Relaxed structures from a DFT study of Ge on In's site at the In core of the Lomer edge dislocation in InP (F-43m)

They can include metastable forms and reference structures, such as a clean host or a free molecule. Learned potentials proposed many of the starting structures, and made any amorphous part.

The defect in the dipole's cell (GeIn279P280, charge +2, net moment 1 μB), relaxed in r2SCAN:
560
Lattice="20.6708 -20.9767 -2.0937 20.6722 20.9767 2.0832 0 0 16.707" pbc="T T T"
P 11.022 -5.449 -0.154
In 20.702 -18.759 -0.006
P 22.862 -17.258 -0.007
P 18.728 -17.205 -0.005
In 21.265 -12.774 -0.005
In 25.401 -12.805 -0.005
In 17.212 -12.65 -0.002
In 13.135 -12.459 -0.003
P 23.35 -11.265 -0.006
P 27.554 -11.346 -0.007
P 19.283 -11.201 -0.004
P 11.022 -11.108 -0.001
P 15.231 -11.102 -0.001
In 8.947 -6.895 -0.044
In 13.097 -6.895 -0.044
In 17.208 -6.843 -0.003
In 21.207 -6.741 -0.007
In 25.359 -6.734 -0.007
In 29.583 -6.648 -0.008
In 33.805 -6.648 -0.009
P 6.92 -5.441 0.007
P 15.124 -5.441 0.006
P 19.126 -5.224 -0.007
P 23.237 -5.222 -0.007
P 27.415 -5.172 -0.007
P 35.973 -5.173 -0.009
P 31.694 -5.058 -0.008
In 9.658 -1.244 -0.001
In 12.387 -1.244 -0.001
In 1.563 -0.764 0
In 5.717 -0.841 0.006
In 16.327 -0.841 0.004
In 20.481 -0.764 -0.004
In 24.688 -0.733 -0.006
In 38.7 -0.733 -0.01
In 28.969 -0.646 -0.008
In 34.42 -0.646 -0.009
In 11.022 -4.116 2.045
P 20.228 -20.202 2.084
In 23.126 -15.783 2.081
In 19.003 -15.741 2.085
P 25.289 -14.322 2.081
P 21.113 -14.25 2.083
P 17.117 -14.079 2.087
In 19.299 -9.757 2.085
In 23.367 -9.761 2.083
In 27.55 -9.794 2.081
In 11.022 -9.696 2.077
In 15.205 -9.676 2.068
P 8.943 -8.293 2.051
P 13.101 -8.293 2.05
P 17.27 -8.254 2.087
P 25.451 -8.255 2.081
P 21.314 -8.219 2.082
P 29.621 -8.203 2.081
In 7.04 -4.019 2.093
In 15.005 -4.019 2.092
In 18.912 -3.765 2.085
In 23.023 -3.738 2.083
In 27.265 -3.66 2.082
In 36.123 -3.66 2.08
In 31.694 -3.507 2.08
P 9.061 -2.592 2.077
P 12.983 -2.593 2.076
P 5.246 -2.278 2.089
P 16.799 -2.277 2.086
P 20.887 -2.216 2.084
P 25.049 -2.203 2.082
P 38.339 -2.203 2.079
P 29.365 -2.113 2.081
P 34.023 -2.113 2.08
In 8.517 2.002 2.072
In 13.528 2.002 2.071
In 4.212 2.185 2.085
In 17.833 2.185 2.081
In 22.014 2.217 2.082
In 26.104 2.251 2.082
In 37.285 2.252 2.079
In 29.918 2.759 2.08
In 33.47 2.759 2.08
P 11.022 3.206 2.08
P 6.471 3.599 2.078
P 15.574 3.599 2.076
P 19.854 3.719 2.082
P 23.988 3.771 2.083
P 27.81 4.072 2.081
P 35.578 4.073 2.08
P 31.694 4.473 2.081
In 8.945 8.019 2.086
In 13.1 8.018 2.085
In 17.315 8.172 2.086
In 21.451 8.202 2.083
In 25.504 8.326 2.084
In 29.582 8.518 2.081
P 11.023 9.611 2.085
P 15.162 9.631 2.085
P 19.366 9.712 2.085
P 23.433 9.775 2.083
P 27.485 9.874 2.084
In 25.508 14.134 2.083
In 17.358 14.242 2.084
In 21.509 14.235 2.082
P 19.48 15.755 2.083
P 23.59 15.753 2.081
P 11.022 -5.561 4.117
In 9.655 -1.208 4.139
In 12.391 -1.208 4.139
In 20.702 -18.757 4.172
P 22.863 -17.257 4.171
P 18.728 -17.204 4.175
In 21.264 -12.774 4.171
In 25.402 -12.81 4.17
In 17.199 -12.635 4.168
In 13.132 -12.446 4.17
P 23.351 -11.268 4.17
P 27.555 -11.348 4.169
P 19.282 -11.202 4.173
P 11.022 -11.089 4.168
P 15.221 -11.078 4.161
In 8.94 -6.93 4.165
In 13.104 -6.93 4.164
In 17.201 -6.834 4.175
In 21.209 -6.743 4.171
In 25.361 -6.735 4.17
In 29.584 -6.648 4.169
In 33.804 -6.648 4.168
P 6.932 -5.437 4.177
P 15.112 -5.437 4.176
P 19.13 -5.227 4.173
P 23.239 -5.224 4.171
P 27.416 -5.173 4.169
P 35.972 -5.173 4.168
P 31.694 -5.058 4.168
In 1.561 -0.761 4.175
In 5.715 -0.838 4.171
In 16.33 -0.838 4.168
In 20.484 -0.761 4.171
In 24.69 -0.732 4.171
In 38.698 -0.732 4.167
In 28.969 -0.645 4.17
In 34.419 -0.645 4.168
P 7.935 0.617 4.17
P 14.11 0.617 4.168
P 3.751 0.742 4.175
P 18.294 0.742 4.171
P 22.487 0.774 4.172
P 26.701 0.832 4.171
P 36.687 0.833 4.168
P 30.578 1.379 4.17
P 32.811 1.38 4.169
In 11.023 4.818 4.164
In 6.664 5.096 4.171
In 15.381 5.096 4.169
In 19.59 5.194 4.171
In 23.713 5.235 4.172
In 27.696 5.504 4.17
In 35.692 5.505 4.169
In 31.694 5.823 4.17
P 8.922 6.445 4.172
P 13.123 6.445 4.171
P 17.427 6.655 4.171
P 21.604 6.727 4.171
P 25.599 6.898 4.173
P 29.589 7.134 4.172
P 33.799 7.134 4.17
In 11.023 11.175 4.174
In 15.167 11.182 4.173
In 19.35 11.215 4.173
In 23.417 11.219 4.172
In 27.511 11.3 4.153
P 17.265 12.722 4.173
P 25.446 12.723 4.173
P 13.095 12.773 4.173
P 21.403 12.757 4.17
In 19.694 17.239 4.172
In 23.804 17.211 4.172
P 21.83 18.76 4.172
In 11.022 -4.202 6.236
P 9.099 -2.618 6.209
P 12.945 -2.619 6.209
In 13.517 2.016 6.249
P 27.495 9.898 6.246
P 20.236 -20.204 6.26
In 23.125 -15.782 6.26
In 18.996 -15.732 6.26
P 25.288 -14.32 6.261
P 21.111 -14.249 6.26
P 17.11 -14.064 6.261
In 19.302 -9.756 6.26
In 23.369 -9.763 6.258
In 27.551 -9.795 6.257
In 11.022 -9.697 6.261
In 15.219 -9.694 6.261
P 8.926 -8.321 6.261
P 13.118 -8.32 6.26
P 17.272 -8.255 6.261
P 25.453 -8.256 6.258
P 21.317 -8.221 6.259
P 29.622 -8.204 6.257
In 7.035 -4.022 6.265
In 15.009 -4.021 6.264
In 18.906 -3.764 6.26
In 23.02 -3.738 6.259
In 27.264 -3.661 6.258
In 36.124 -3.661 6.256
In 31.694 -3.508 6.257
P 5.256 -2.269 6.264
P 16.788 -2.269 6.261
P 20.88 -2.215 6.26
P 25.046 -2.204 6.259
P 38.342 -2.204 6.255
P 29.364 -2.114 6.258
P 34.024 -2.114 6.256
In 8.528 2.016 6.25
In 4.216 2.189 6.259
In 17.829 2.189 6.256
In 22.014 2.22 6.26
In 26.104 2.253 6.26
In 37.284 2.254 6.256
In 29.918 2.76 6.258
In 33.47 2.76 6.258
P 11.022 3.22 6.257
P 6.475 3.602 6.267
P 15.57 3.601 6.265
P 19.852 3.719 6.261
P 23.988 3.773 6.262
P 27.811 4.074 6.26
P 35.577 4.075 6.259
P 31.694 4.475 6.259
In 8.946 8.015 6.261
In 13.099 8.015 6.261
In 17.314 8.167 6.261
In 21.453 8.202 6.26
In 25.517 8.342 6.254
In 29.585 8.53 6.255
P 11.023 9.609 6.262
P 15.161 9.628 6.261
P 19.365 9.709 6.26
P 23.434 9.775 6.259
In 25.516 14.143 6.261
In 17.356 14.241 6.261
In 21.507 14.233 6.26
P 23.586 15.75 6.26
P 19.477 15.753 6.26
In 20.703 -18.758 8.348
P 22.865 -17.259 8.348
P 18.729 -17.204 8.346
In 21.263 -12.773 8.348
In 25.4 -12.804 8.346
P 23.348 -11.264 8.347
P 27.554 -11.346 8.346
P 19.281 -11.201 8.348
In 17.203 -6.836 8.347
In 21.209 -6.744 8.347
In 25.361 -6.735 8.346
In 29.584 -6.649 8.345
In 33.804 -6.649 8.344
P 6.933 -5.439 8.347
P 15.111 -5.439 8.346
P 19.129 -5.226 8.347
P 23.238 -5.223 8.347
P 27.415 -5.173 8.346
P 35.972 -5.173 8.344
P 31.694 -5.058 8.345
In 9.537 -1.372 8.348
In 12.507 -1.371 8.347
In 5.724 -0.837 8.35
In 16.321 -0.837 8.347
In 20.476 -0.764 8.348
In 24.686 -0.733 8.347
In 38.702 -0.733 8.343
In 28.968 -0.646 8.346
In 34.42 -0.646 8.345
P 18.28 0.747 8.349
P 22.48 0.772 8.348
P 26.698 0.83 8.347
P 36.69 0.831 8.344
P 30.578 1.378 8.345
P 32.811 1.378 8.345
In 19.591 5.194 8.349
In 23.72 5.244 8.348
In 27.699 5.511 8.346
In 35.69 5.512 8.345
In 31.694 5.83 8.345
P 21.605 6.728 8.348
P 25.606 6.912 8.347
P 29.59 7.144 8.346
P 33.798 7.145 8.345
In 11.023 11.174 8.35
In 15.166 11.181 8.349
In 19.347 11.213 8.348
In 23.414 11.22 8.347
In 27.497 11.282 8.346
P 17.264 12.721 8.349
P 25.444 12.722 8.347
P 13.095 12.773 8.35
P 21.399 12.755 8.348
In 19.697 17.239 8.348
In 23.81 17.213 8.347
P 21.836 18.761 8.348
In 17.199 -12.635 8.354
In 13.131 -12.446 8.352
P 11.022 -11.088 8.354
P 15.22 -11.078 8.361
In 8.947 -6.929 8.353
In 13.097 -6.928 8.352
P 11.022 -5.543 8.38
In 1.569 -0.763 8.352
P 7.996 0.605 8.353
P 14.049 0.605 8.352
P 3.764 0.747 8.353
In 11.023 4.817 8.352
In 6.664 5.1 8.356
In 15.381 5.099 8.354
P 8.923 6.446 8.353
P 13.122 6.446 8.352
P 17.428 6.656 8.352
P 20.231 -20.204 10.436
In 23.125 -15.782 10.436
In 19.002 -15.74 10.435
P 25.286 -14.317 10.433
P 21.112 -14.249 10.436
P 17.116 -14.078 10.435
In 19.299 -9.758 10.436
In 23.366 -9.76 10.435
In 27.549 -9.793 10.434
In 11.022 -9.697 10.446
P 17.269 -8.254 10.435
P 25.45 -8.254 10.435
P 21.312 -8.218 10.438
P 29.621 -8.203 10.434
In 7.027 -4.026 10.428
In 15.018 -4.026 10.426
In 18.908 -3.766 10.435
In 23.019 -3.738 10.435
In 27.263 -3.661 10.434
In 36.125 -3.661 10.432
In 31.694 -3.508 10.433
P 5.253 -2.27 10.437
P 16.791 -2.27 10.434
P 20.88 -2.216 10.436
P 25.045 -2.204 10.435
P 38.342 -2.204 10.431
P 29.364 -2.114 10.434
P 34.024 -2.114 10.433
In 4.218 2.187 10.446
In 17.827 2.187 10.442
In 22.013 2.219 10.436
In 26.104 2.253 10.435
In 37.285 2.253 10.431
In 29.918 2.76 10.433
In 33.47 2.76 10.432
P 11.022 3.216 10.449
P 6.482 3.592 10.444
P 15.563 3.592 10.442
P 19.85 3.718 10.438
P 23.987 3.772 10.434
P 27.811 4.074 10.432
P 35.577 4.074 10.431
P 31.694 4.475 10.431
In 8.946 8.019 10.44
In 13.099 8.019 10.439
In 17.317 8.172 10.437
In 21.454 8.203 10.436
In 25.517 8.342 10.44
In 29.585 8.53 10.436
P 11.023 9.612 10.439
P 15.162 9.631 10.438
P 19.368 9.712 10.438
P 23.435 9.776 10.435
P 27.496 9.898 10.446
In 25.514 14.141 10.433
In 17.356 14.241 10.437
In 21.507 14.233 10.436
P 19.478 15.753 10.436
P 23.587 15.751 10.434
In 15.202 -9.674 10.452
P 8.946 -8.289 10.47
P 13.098 -8.289 10.469
In 11.022 -4.176 10.497
P 9.086 -2.616 10.492
P 12.958 -2.616 10.491
In 8.535 2.002 10.461
In 13.51 2.002 10.459
In 20.702 -18.758 12.525
P 22.862 -17.257 12.524
P 18.728 -17.205 12.524
In 21.265 -12.774 12.524
In 25.401 -12.804 12.522
In 17.209 -12.647 12.523
In 13.134 -12.458 12.526
P 23.349 -11.264 12.523
P 27.554 -11.345 12.523
P 19.283 -11.202 12.524
P 11.022 -11.106 12.526
P 15.229 -11.098 12.523
In 17.207 -6.842 12.524
In 21.205 -6.741 12.526
In 25.358 -6.734 12.524
In 29.583 -6.648 12.523
In 33.805 -6.648 12.522
P 6.924 -5.438 12.52
P 15.12 -5.437 12.518
P 19.123 -5.222 12.528
P 23.235 -5.222 12.525
P 27.414 -5.172 12.523
P 35.974 -5.173 12.521
P 31.694 -5.058 12.522
In 1.563 -0.762 12.53
In 5.714 -0.841 12.528
In 16.33 -0.84 12.526
In 20.481 -0.763 12.525
In 24.688 -0.733 12.524
In 38.7 -0.733 12.52
In 28.969 -0.646 12.522
In 34.42 -0.646 12.521
P 3.754 0.74 12.532
P 18.291 0.74 12.528
P 22.485 0.773 12.524
P 26.7 0.831 12.523
P 36.688 0.831 12.519
P 30.578 1.379 12.521
P 32.811 1.379 12.521
In 11.022 4.825 12.533
In 6.662 5.105 12.527
In 15.383 5.105 12.525
In 19.591 5.195 12.525
In 23.714 5.236 12.523
In 27.697 5.505 12.521
In 35.692 5.505 12.52
In 31.694 5.823 12.521
P 8.921 6.45 12.528
P 13.124 6.45 12.528
P 17.43 6.66 12.524
P 21.604 6.727 12.524
P 25.6 6.899 12.521
P 29.589 7.135 12.52
P 33.799 7.135 12.519
In 11.023 11.176 12.528
In 15.167 11.183 12.526
In 19.351 11.216 12.526
In 23.418 11.219 12.523
In 27.514 11.302 12.537
P 17.266 12.722 12.526
P 25.447 12.723 12.521
P 13.095 12.774 12.527
P 21.404 12.758 12.526
In 19.697 17.238 12.524
In 23.808 17.21 12.522
P 21.836 18.761 12.524
In 8.94 -6.907 12.575
In 13.103 -6.907 12.574
In 9.661 -1.226 12.559
In 12.384 -1.226 12.558
P 7.944 0.595 12.552
P 14.1 0.596 12.55
P 11.022 -5.472 12.7
P 20.23 -20.205 14.612
In 23.124 -15.781 14.613
In 19.002 -15.74 14.613
P 25.283 -14.313 14.612
P 21.111 -14.248 14.613
P 17.116 -14.077 14.614
In 19.304 -9.759 14.613
In 23.369 -9.762 14.612
In 27.55 -9.793 14.612
In 11.022 -9.718 14.617
In 15.233 -9.71 14.617
P 8.92 -8.349 14.621
P 13.124 -8.348 14.621
P 17.274 -8.256 14.614
P 25.452 -8.254 14.612
P 21.316 -8.22 14.613
P 29.621 -8.203 14.611
In 7.075 -4.057 14.619
Ge 11.022 -4.12 14.62
In 14.969 -4.057 14.618
In 18.871 -3.762 14.615
In 23.005 -3.737 14.613
In 27.258 -3.66 14.611
In 36.13 -3.66 14.61
In 31.694 -3.508 14.61
P 9.194 -2.722 14.62
P 12.85 -2.722 14.619
P 5.314 -2.282 14.619
P 16.73 -2.282 14.616
P 20.856 -2.221 14.613
P 25.036 -2.205 14.612
P 38.351 -2.205 14.608
P 29.362 -2.114 14.611
P 34.026 -2.114 14.609
In 8.515 2.028 14.622
In 13.529 2.028 14.62
In 4.212 2.188 14.619
In 17.833 2.188 14.616
In 22.014 2.218 14.613
In 26.104 2.252 14.612
In 37.285 2.252 14.608
In 29.918 2.759 14.61
In 33.47 2.759 14.61
P 11.022 3.218 14.617
P 6.465 3.611 14.617
P 15.58 3.61 14.615
P 19.854 3.72 14.614
P 23.988 3.771 14.612
P 27.811 4.072 14.61
P 35.577 4.073 14.609
P 31.694 4.473 14.609
In 8.945 8.02 14.617
In 13.1 8.02 14.616
In 17.316 8.172 14.613
In 21.452 8.202 14.612
In 25.507 8.329 14.609
In 29.582 8.519 14.611
P 11.023 9.612 14.616
P 15.162 9.631 14.615
P 19.367 9.712 14.613
P 23.433 9.775 14.611
P 27.487 9.878 14.609
In 25.509 14.134 14.61
In 17.358 14.243 14.615
In 21.511 14.236 14.615
P 19.481 15.755 14.614
P 23.592 15.754 14.615
P 7.948 0.59 16.684
P 14.096 0.59 16.682
P 3.754 0.738 16.704
P 18.291 0.738 16.7
P 22.485 0.772 16.7
P 26.7 0.831 16.7
P 36.688 0.831 16.697
P 30.578 1.378 16.699
P 32.811 1.378 16.699
In 11.023 4.819 16.706
In 6.659 5.109 16.706
In 15.387 5.109 16.703
In 19.592 5.196 16.702
In 23.714 5.236 16.701
In 27.695 5.503 16.699
In 35.694 5.504 16.698
In 31.694 5.822 16.699
P 8.921 6.449 16.704
P 13.123 6.448 16.704
P 17.433 6.663 16.702
P 21.605 6.728 16.701
P 25.6 6.899 16.699
P 29.589 7.132 16.699
P 33.8 7.132 16.698
In 11.023 11.176 16.704
In 15.167 11.183 16.703
In 19.347 11.214 16.702
In 23.412 11.217 16.7
In 27.482 11.266 16.702
P 17.265 12.722 16.703
P 25.442 12.72 16.7
P 13.095 12.774 16.704
P 21.4 12.756 16.701
In 19.712 17.24 16.702
In 23.846 17.215 16.702
P 21.86 18.756 16.701
